Calculated properties

We ran ωB97M-V//ωB97X-D3(BJ) on gaseous Co(OMe) (name: methoxocobalt) (remark: a ground state's spin is unsure; spin-contaminated) and found that its electronic energy of the quintet relative to the triplet is 0.31 eV. We ran LC-ωPBE-D3(BJ)/SMD//B3LYP-D4 on the aqueous oxidation of the Ge-H bond of GeH(GeH3)2-H (a cluster model of germanium) by HO2⁻ (4 further explicit waters, etchant at 1 mol/L, one-step oxidation) (remark: this method missed its lab check) and found that its G(reactant complex) − G(separated reactants) at 25 °C is 15.5 kJ/mol, its Gibbs energy of activation Δ‡G at 25 °C referenced to the separated reactants (Ge–O and H–O bond making, Ge–H and O–O bond breaking) is 153.9 kJ/mol and its product-complex free energy at 25 °C, referenced to the free reactants is -335.0 kJ/mol. We ran harmonic transition-state theory on r²SCAN+rVV10//rev-vdW-DF2 on the reaction Al(CH3)2ClI* → Al(CH3)ClI* + CH3* on Al-terminated γ-TiAl(110) (remark: the same calculation in rev-vdW-DF2 missed its lab check on barriers; the slab's lower magnetic state isn't used) and found that its 200 °C forward rate constant, log10(k/s⁻¹) is -0.2, its 300 °C forward rate constant, log10(k/s⁻¹) is 2.0, its 400 °C forward rate constant, log10(k/s⁻¹) is 3.6 and its lg(k_rev/s⁻¹) at 300 °C, site-normalised, unit coverages is -0.7. When a Ga atom (bonded to 4 O; 3.98 Å from the defect) at an O vacancy (charge +2; the missing O was bonded to 1 In, 1 Ga and 2 Zn; nearest metals In at 2.2 Å, Ga at 2.4 Å, Zn at 2.4 Å, Zn at 2.5 Å and In at 3.6 Å) in a-InGaZnO4 obtained at a quenching rate of 270 K ps⁻¹ is calculated with LAK on r²SCAN geometries (remark: such values missed their lab check; a learned potential made the glass), the C_Q(⁷¹Ga) is 4.8 MHz. When the reaction Si-O + HBr → Si-Br + H-O of one molecule with one Si-O bond in amorphous phosphosilicate with a 1:8 phosphorus-to-silicon atom ratio (represented by Si32P4O74) (site selected as typical, Si–O distance 1.61 Å, first shell of 4 O for the attacked Si and 2 Si for the leaving O, Si–O–Si = 162°) is calculated with r²SCAN+rVV10 (remark: this method missed its lab check on reaction energies; the glass is a bond-switching model; the attacked bond doesn't fully break), the reaction energy relative to the gas-phase molecule and the pristine glass (negative = exothermic) is 1.29 eV. When Hf–O bond scission in Hf(OH)2F-OHf(OH)3, a molecular model of HfO2, via acidic hydrolysis with H3O⁺ in water (3 additional explicit water molecules, 1 M etchant, hydrolysis) is calculated with r²SCAN-D4/SMD//B3LYP-D4 (remark: this method missed its lab check; the metal has fewer neighbors than in many solids, so may react far more easily than its film; the metal may hold too few waters; ωB97M-V's barriers on metals are below measured ones; forms with a further bridge, which can be much lower, were left out), the Gibbs free energy of activation ΔG‡ at 25 °C for the greatest climb from the reactants or any previously reached minimum is 58.7 kJ/mol and the log10 of the pseudo-first-order Eyring rate constant per bond in s⁻¹ at 25 °C and 1 mol/L etchant is 2.5. When the reaction Ru(Me-amd)2* + O* → Ru(CH3NC(CH3)NCH2)(Me-amd)* + OH* on Ru(10-11) (Me-amd: N,N'-dimethylacetamidinate) is calculated with harmonic transition-state theory on optB88-vdW//rev-vdW-DF2 (remark: the same calculation in rev-vdW-DF2 missed its lab check on barriers), the log10 of the forward rate coefficient in s⁻¹ per surface site at 200 °C, for unit coverages of the reactants is 0.6, the log10 of the forward rate coefficient in s⁻¹ per surface site at 300 °C, for unit coverages of the reactants is 2.8, the log10 of the forward rate coefficient in s⁻¹ per surface site at 400 °C, for unit coverages of the reactants is 4.3 and the lg(k_rev/s⁻¹) at 300 °C, site-normalised, unit coverages is 4.9. We ran PBE0-D3(BJ) on the gas-phase reaction Ga(OtBu) → Ga(OH) + Me2C=CH2 (remark: not checked against measurements) and found that its heat of reaction at 298 K (ΔH, negative if exothermic) is 65.0 kJ/mol and its ΔS(298 K, 1 bar) for the reaction is 162 J/(mol K). When a Cl atom (bonded to Mo) of intact adsorbed MoCl5 on bare NiSi(010), in the setting Pnma, whose b is the shortest axis (coverage 0.89 per nm²) is calculated with RPBE ΔSCF on r²SCAN+rVV10 geometries (remark: its lab check passed, but had no case like this; the thin slab distorts; the surface is metastable, as it has a lower form; partly dissociated, with a bond stretched by over 18%; at best metastable, as a reacted form is lower; a charge-transfer final state, so the main line may lie higher), the Cl 2p3/2 core-level binding energy (CLBE, Fermi-level reference, aligned to one measured peak) is 197.64 eV. We ran transition-state theory on r²SCAN+rVV10 on the reaction O-H* + MoO2Cl2 → O-MoO2Cl* + HCl at a full inhibitor layer of 1,2-ethanedithiol (bound by ethanedithiol + OH* → C2H5S2* + H2O; 2.7 per nm²), less one molecule per cell, on a-Al2O3 slab with 7.2 surface OH per nm² (1.11 nm² supercell, gas pressure 10 Pa) (remark: not checked against measurements; one patch of a glass that a learned potential made; the slab has a lower form; with estimated vibrations) and found that its log10 of the prefactor of the reaction from the adsorbed state in s⁻¹ at 400 °C is 13.2 and its log10 of the rate constant from the adsorbed state in s⁻¹ at 400 °C is 5.2. We ran ωB97M-V//ωB97X-D3(BJ) on electron ionization of gaseous WF with loss of a neutral fluorine atom to leave W⁺ + 2e⁻ (remark: not checked against measurements; includes a large, rough spin-orbit shift) and found that its thermochemical threshold Eth(0 K) is 13.03 eV. When Sc3P (space group Pnma) (r2SCAN structure, axes c < a < b) is calculated with r²SCAN + Boltzmann transport with a constant mean free path (remark: this method missed its lab check; the mean Hall coefficient's sign depends on the scattering that is assumed; the bands' parts of the mean Hall coefficient nearly cancel, so unequal scattering could change even its sign), the low-field ordinary Hall constant at 295 K for a field applied along the a direction (positive if hole-like) is -3.77 ×10⁻¹⁰ m³/C, the ordinary RH at 295 K (H ∥ b, low-field limit, negative if electron-like) is -18.8 ×10⁻¹⁰ m³/C, the initial slope dρ_H/dB of the ordinary Hall resistivity at 295 K for B ∥ c (negative if electron-like) is 19.3 ×10⁻¹⁰ m³/C and the ordinary ⟨RH⟩ (295 K, B → 0, orientation average) is -1.10 ×10⁻¹⁰ m³/C. We ran r²SCAN ΔSCF on a pair made of an O-for-N substitution and an O-for-N substitution (ON–ON) in BN (space group F-43m, cubic) (charge 0, atom: O with 3 B at 1.47 to 1.49 Å, part of the defect) (remark: such values missed their lab check) and found that its O 1s binding energy minus that of oxygen substituting for nitrogen in charge state +1 is -2.11 eV, its O 1s BE shift due to initial-state effects, relative to the O-on-N defect at q = +1 is -2.65 eV and its final-state relaxation contribution to the O 1s BE shift (reference: O on the N sublattice at charge +1) is 0.54 eV. When a surface Si atom (bonded to 4 O, and to N of the adsorbate; 1.4 Å below the adsorbate-free surface's top heavy atom) beside intact adsorbed SiMe2(NMe2)2 on dried a-SiO2 with strained, exposed Si atoms and 1.4 free OH groups per nm² (at a coverage of 0.69/nm²) is calculated with r²SCAN on r²SCAN+rVV10 geometries (remark: one small patch, and a learned potential made the glass; the surface is metastable, as it has a lower form), the ground-state Bader charge of Si is 3.20 e and the Bader atomic charge q(Si) in the core-hole final state, hole charge counted is 3.21 e. We ran DFT-r2SCAN on Zn and Si co-doped wurtzite AlN (16.7% and 16.7% of cation sites, respectively) ((0001) thin film under -3% biaxial strain, one quasirandom Al32Zn8Si8N48 supercell) (remark: the same calculation in r2SCAN+rVV10 missed its lab check) and found that its piezoelectric coupling coefficient kt^2 is 1.3 %. When a Zn atom (bonded to 4 O; 2.81 Å from the defect) at an O vacancy (charge +2; the missing O was bonded to 4 Zn; nearest metals Zn at 2.4 Å, Zn at 2.5 Å, Zn at 2.5 Å, Zn at 2.6 Å and Zn at 2.8 Å) in amorphous In-Zn oxide (In:Zn = 1:3) is calculated with DFT-r2SCAN (remark: not checked against measurements; a learned potential made the glass; without the cell's charged background, about 0.2 eV higher per unit of positive charge; with the core hole its sign may differ), the Zn 1s BE shift (initial state only) vs. mean Zn BE of the defect-free film is 0.36 eV and the initial-state contribution to the Zn 1s binding energy shift, referenced to the same atom with no defect present is 0.17 eV. We ran B2GP-PLYP-D3(BJ)//ωB97X-D3(BJ) on the gas-phase dissociative ionization e⁻ + HfO(OH) → Hf(OH) + O⁺ + 2 e⁻ (remark: not checked against measurements) and found that its thermochemical threshold Eth(0 K) is 21.14 eV. We ran transition-state theory on r²SCAN+rVV10 on the reaction SiMe3(OMe) → C4H11OSi* + H* (by C-H scission; SiMe3(OMe) = methoxytrimethylsilane) on bare W(110) surface (1.13 nm² supercell, gas pressure 10 Pa) (remark: this method missed its lab check on sticking probabilities) and found that its activation energy for reaction out of the adsorbed state from the Arrhenius equation at 250 °C is 0.22 eV, its log10 of the prefactor of the reaction from the adsorbed state in s⁻¹ at 250 °C is 12.4, its log10 of the rate constant from the adsorbed state in s⁻¹ at 250 °C is 10.4, its log10 of the rate constant of the reverse reaction in s⁻¹ at 250 °C is -1.9 and its log10 γ (γ = reaction probability per collision) at 250 °C is 0.0. When Si on the Hf site (SiHf) in HfSi (space group Pnma, orthorhombic) (lowest-energy structure identified) is calculated with RPBE + dilute-defect thermodynamics (remark: not checked against measurements), the effective defect formation energy E_f,eff from the local Arrhenius slope of concentration at 300 °C, stoichiometric compound is 2.89 eV, the effective formation energy at 300 °C with 0.2 at.% excess Hf is 6.89 eV and the effective formation energy at 300 °C with 0.2 at.% excess Si is 0.00 eV. When gaseous CuH(dmap) (name: (1-dimethylamino-2-propoxo)hydridocopper) is calculated with r²SCAN-D4//ωB97X-D3(BJ) (remark: not checked against measurements; the double hybrid and the other functionals disagree), the VEA is 1.12 eV and the E(neutral) − E(anion) at the anion's equilibrium geometry is 2.11 eV. When gaseous HfCpCl3 (name: trichloro(cyclopentadienyl)hafnium) is calculated with binary-encounter-Bethe (BEB) theory on Hartree-Fock orbitals with an ωB97M-V threshold (remark: not checked against measurements; Hartree-Fock's electronic state may differ from DFT's), the total electron impact ionisation cross-section at 10 eV is 0.0511 Å², the total electron impact ionisation cross-section at 12 eV is 0.644 Å², the total electron impact ionisation cross-section at 15 eV is 2.94 Å², the total electron impact ionisation cross-section at 20 eV is 8.12 Å², the total electron impact ionisation cross-section at 30 eV is 15.3 Å² and the total electron impact ionisation cross-section at 50 eV is 21.3 Å². When a pair made of a F-for-O substitution and an O-site vacancy (FO–VO) in monoclinic HfO2 (space group P2_1/c, monoclinic) (S = 1/2 center of charge 0 and roughly C1 symmetry, on one O site coordinated by 4 Hf at 2.20 Å on average and another by 3 Hf at 2.08 Å on average) is calculated with DD-PBE0 on HSE06 geometries, the total spin population on the F atoms is 0.05 electrons, the total spin population on the Hf atoms is 0.69 electrons and the total spin population on the O atoms is 0.26 electrons. We ran optB88-vdW//rev-vdW-DF2 on the reaction Ta(CH3OH)(NH)* → Ta(NH)* + CH3OH* on N-terminated ε-TaN(10-11) (remark: the same calculation in rev-vdW-DF2 missed its lab check) and found that its barrier height from the adsorbed reactant to the transition state is 1.15 eV. When C on O's site in monoclinic ZrO2 (space group P21/c) (charge +3, at a 3-fold site of O, C1 symmetry) is calculated with PBEsol at r²SCAN's lattice, the ⟨d(C–O)⟩ over 2 O neighbors of the defect C is 1.385 Å.